DFT results

Crystal & Symmetry & Case & Functional & Electron mobility at room temperature (AMSET) [cm²/Vs] & AMSET electron mobility along the second-best axis at room temperature [cm²/Vs] & Ratio of POP to total scattering rate for electrons in the pristine crystal at room temperature [%] & Fröhlich scattering rate for electrons in the pristine material at room temperature [per ps] & Electron mobility at n = 10¹⁹ cm⁻³ and 300 K (AMSET) [cm²/Vs] & Electrical conductivity at an electron concentration of 10¹⁹ cm⁻³ and 300 K (AMSET) [S/cm] & measured \\
\hline
tetragonal AlHg$_2$AgTe$_4$ & I-4, #82 & temperature: 300, bands: hse06, carriers: electrons, doping: 19 & AMSET without the carriers' screening of phonons (r2SCAN's bands fitted to HSE06's, with spin-orbit coupling) & 762 & 772 & 98 & 29.0 & 406 & 650 & - \\
monoclinic AlGeO$_2$N & Cc, #9 & temperature: 300, bands: hse06, carriers: electrons, doping: 19 & AMSET (r2SCAN's bands fitted to HSE06's, with spin-orbit coupling) & 137 & 135 & 68 & 23.7 & 120 & 191 & - \\
Li3Zr4Ni4In3Pb & R3m & temperature: 300, bands: hse06, carriers: electrons, doping: 19 & AMSET without the carriers' screening of phonons (r2SCAN's bands fitted to HSE06's, with spin-orbit coupling) & 119 & 137 & 96 & 18.4 & 80 & 128 & - \\
alpha-Al$_2$O$_3$ & R-3c, #167 & temperature: 300, bands: hse06, carriers: electrons, doping: 19 & AMSET (r2SCAN's bands fitted to HSE06's, with spin-orbit coupling) & 363 & 370 & 81 & 10.1 & 138 & 220 & electron mobility = 3 cm²/(V s) (trigonal) \\